{"compound": "orthorhombic Sn3CaS4", "space_group": "Cmmm", "system": "S-site Br (next to 2 Ca and 4 Sn), site fraction 1/16", "method": "r²SCAN+SOC", "remark": "doubtful: it includes the strain energy of another functional's geometry", "substitutional energy [eV]": 0.54}
{"compound": "Nb3Te4", "space_group": "P63/m", "system": "In substituting for Nb, 1 in 18", "method": "r²SCAN+SOC", "remark": "doubtful: it includes the strain energy of another functional's geometry", "substitutional energy [eV]": 1.93}
{"compound": "trigonal CrMoC2", "space_group": "P-3m1", "system": "Cr-site Mn (site 1 of 2), site fraction 1/8", "method": "HSE06", "substitutional energy [eV]": 0.79}
{"compound": "tetragonal CrLi2NaO4", "space_group": "I-42m", "system": "Na-site Ca, site fraction 1/4", "method": "r²SCAN+rVV10", "substitutional energy [eV]": -2.63}